Within PBEsol, a (201) slab of B20 MnGe is found to have a work function φ of 4.55 eV.

A (100) slab of K2NiP (Cmcm) was studied in r2SCAN, where its work function φ equals 1.56 eV.

Within r2SCAN, a (101) slab of MnSi (P4/mmm) is found to have a work function φ of 4.58 eV.

Within r2SCAN+rVV10, the (40-1) surface of Zn2SnSb2 (C2/m) is found to have a work function φ of 4.66 eV.

Within r2SCAN, a (10-17) slab of YScO2 (R-3m) is found to have a work function φ of 2.94 eV.

Within r2SCAN, a (201) slab of Ni2Pd4CuAu (P4/mmm) is found to have a work function φ of 4.87 eV.

Within r2SCAN, a (0001) slab of Zr3O (R-3) is found to have a work function φ of 3.74 eV.

The (014) surface of UTi (Pmma) was studied in PBEsol, where its work function φ equals 3.86 eV.

A (215) slab of Cr2Mn3 (I4/mmm) was studied in r2SCAN+rVV10, where its work function φ equals 4.03 eV.

A (01-18) slab of ZrTa2N2 (R-3m) was studied in PBEsol, where its work function φ equals 3.70 eV.

The (112) surface of MoCr2Al8 (C2/m) was studied in r2SCAN, where its work function φ equals 4.22 eV.

Within r2SCAN, a (11-26) slab of ZrCo3 (R-3m) is found to have a work function φ of 4.19 eV.

A (20-21) slab of Cr2Zn (P-3m1) was studied in r2SCAN, where its work function φ equals 3.72 eV.

Within r2SCAN, the (21-30) surface of breithauptite (NiSb) (P63/mmc) (no spin) is found to have a work function φ of 4.53 eV.

A (211) slab of Nb3Pd (Pm-3n) was studied in r2SCAN, where its work function φ equals 3.95 eV.

A (110) slab of Fe2RuPd (Fm-3m) was studied in r2SCAN, where its work function φ equals 4.80 eV.

Within r2SCAN, a (101) slab of WFe4B2P (I4/mcm) is found to have a work function φ of 4.58 eV.

A (10-12) slab of Sc2MnCo3 (P63/mmc) was studied in r2SCAN+rVV10, where its work function φ equals 3.55 eV.

A (30-31) slab of YFe3Co2 (P6/mmm) was studied in r2SCAN, where its work function φ equals 3.84 eV.

Within r2SCAN, a (10-11) slab of AlB2-type MnB2 (P6/mmm) is found to have a work function φ of 4.80 eV. Experiment gives MnB2 (P6/mmm) a work function of 4.14 eV (thermionic constant term, thermionic emission).

Within r2SCAN, a (0001) slab of Co5Si3 (P63/mcm) is found to have a work function φ of 4.32 eV.

Within r2SCAN, the (012) surface of Nb4BN2 (Cmcm) is found to have a work function φ of 4.13 eV.

A (10-13) slab of Ti2AlN (P63/mmc) was studied in r2SCAN, where its work function φ equals 4.12 eV.

A (105) slab of Nb2Tc (I4/mmm) was studied in r2SCAN, where its work function φ equals 4.12 eV.

A (001) slab of Mn3Pd (Pmmn) was studied in r2SCAN, where its work function φ equals 4.34 eV.

A (100) slab of WRh (Pmma) was studied in r2SCAN, where its work function φ equals 4.82 eV.

Within r2SCAN, a (01-12) slab of HfCo3 (R-3m) is found to have a work function φ of 4.16 eV.

A (001) slab of Ti2Si (I4/mcm) was studied in r2SCAN, where its work function φ equals 4.42 eV.

Within r2SCAN+rVV10, a (131) slab of Ca5P3 (C2/m) is found to have a work function φ of 2.45 eV.

A (112) slab of MnFe2Pd (Immm) was studied in r2SCAN, where its work function φ equals 4.50 eV.

Within PBEsol, a (001) slab of BaCuTiTe3 (Cmcm) is found to have a work function φ of 3.48 eV.

The (100) surface of HfWO4 (P21/c) was studied in r2SCAN, where its work function φ equals 4.29 eV.